monoclinic Zr₂CuSb₃ [P2₁/m, No. 11] was studied in r2SCAN+rVV10, where its enthalpy of formation equals -0.5 eV atom⁻¹.

Within ensemble Monte Carlo (on r2SCAN's valleys corrected by HSE06, with an input set by hand), cubic ordered AlSb₀.₂₅As₀.₇₅ [P-43m, No. 215] (bands: hse06, direction: fastest, kelvin: 300, field: 100, length: 50, deformation: 0.5) (remark: with an input chosen by hand) is found to have a Monte Carlo electron mobility along the field of 1700 cm²/(V s).

Within r2SCAN+rVV10, dimorphite (As4S3) [Pnma] is found to have a calculated Eg (direct) of 2.12 eV.

tetragonal Hf₄NbN₅ [I4/m, No. 87] was studied in r2SCAN meta-GGA, where its enthalpy of formation equals -1.8 eV atom⁻¹.

Within r2SCAN meta-GGA, a (10-13)-oriented surface of hexagonal MoOs₃ [P6₃/mmc, No. 194] is found to have a workfunction of 4.7 eV.

Within Meep, on r2SCAN, LaPd2Ga [Pnma] is found to have a polarization extinction ratio (PER) of the wire grid at 193 nm of 15.2 dB and a 193 nm transmittance as a wire-grid polarizer of 27 %.

Within r2SCAN meta-GGA, orthorhombic RaSb₂O₆ [Cmcm, No. 63] is found to have a net magnetization of 0.0 μB/atom.

orthorhombic Ca2Si [Pnma] was studied in HSE06 hybrid DFT, where its calculated Eg (direct) equals 0.67 eV. When it is measured, the band gap is 0.9 eV (298 K).